Simulation summary

optB86b-vdW on r²SCAN geometries run on RuTi (Pm-3m), dissolved Au, rich limits set by the pure elements or spontaneous vacancies, ignoring other compounds (remark: the same calculation in r2SCAN missed its lab check; may not be converged with the cell's size; this route is in doubt) finished: Ru-rich equilibrium activation enthalpy of diffusion via V_Ti, with its most stable site as the zero of energy = 4.84 eV, activation energy for Ti-vacancy-mediated diffusion at equilibrium under Ti-rich conditions, referenced to the most stable site = 8.48 eV
PBEsol on r²SCAN geometries run on titanium disilicide (Cmcm, No. 63), Nb solute, rich limits set by the pure elements or spontaneous vacancies, ignoring other compounds (remark: the same calculation in r2SCAN missed its lab check; this route is in doubt) finished: activation energy for Ti-vacancy-mediated diffusion at equilibrium under Ti-rich conditions, referenced to the most stable site = 8.71 eV, Si-rich equilibrium activation enthalpy of diffusion via V_Ti, with its most stable site as the zero of energy = 6.48 eV
PBEsol on r²SCAN geometries run on dititanium nitride (P42/mnm, No. 136), Zn solute, rich limits set by the pure elements or spontaneous vacancies, ignoring other compounds (remark: the same calculation in r2SCAN missed its lab check) finished: activation energy for Ti-vacancy-mediated diffusion at equilibrium under Ti-rich conditions, referenced to the most stable site = 6.07 eV, N-rich equilibrium activation enthalpy of diffusion via V_Ti, with its most stable site as the zero of energy = 3.83 eV